According to r²SCAN, a neutral tin antisite on the hafnium site (SnHf) in HfPdSn [P6₃mc, No. 186] (36-atom cell) has a mean radial displacement of the defect's first coordination shell (positive outward) of 0.025 Å and a largest displacement of a host atom of 0.077 Å.

According to r²SCAN, the neutral strontium vacancy (VSr) (3-fold site) in orthorhombic distrontium silicide (24-atom cell) has a mean radial displacement of the defect's first coordination shell (positive outward) of 0.202 Å and a largest displacement of a host atom of 0.362 Å.

At the r²SCAN level, the neutral oxygen vacancy (VO) (site 4 of 4) in kaliochalcite (KH₃Cu₂S₂O₁₀) (36-atom cell) shows a mean radial displacement of the defect's first coordination shell (positive outward) of -0.317 Å and a largest displacement of a host atom of 0.723 Å.

At the r²SCAN level, the neutral tungsten vacancy (Vac_W) in NbVW [Imma, No. 74] (36-atom cell) shows a mean radial displacement of the defect's first coordination shell (positive outward) of -0.146 Å and a largest displacement of a host atom of 0.170 Å.

At the r²SCAN level, a neutral tantalum antisite on the iridium site (TaIr) in TaIrSi [Pnma, No. 62] (24-atom cell) shows a mean radial displacement of the defect's first coordination shell (positive outward) of 0.102 Å and a largest displacement of a host atom of 0.115 Å.

At the GGA-PBEsol level, the neutral antimony vacancy (VSb) (site 6 of 7) in In₇GaAsSb₇ [Cm, No. 8] (48-atom cell) shows a mean radial displacement of the defect's first coordination shell (positive outward) of -0.409 Å and a largest displacement of a host atom of 1.276 Å.

According to r²SCAN, the neutral silver vacancy (VAg) (site 2 of 5) in Au₅Ag₇ [Pmm2, No. 25] (36-atom cell) has a mean radial displacement of the defect's first coordination shell (positive outward) of -0.042 Å and a largest displacement of a host atom of 0.064 Å.

According to r²SCAN, the neutral silicon vacancy (VSi) (next to 3 Ge, 2 Si and 5 W) in W₃MoGe₂Si₆ [C2/m, No. 12] (36-atom cell) has a mean radial displacement of the defect's first coordination shell (positive outward) of -0.028 Å and a largest displacement of a host atom of 0.184 Å.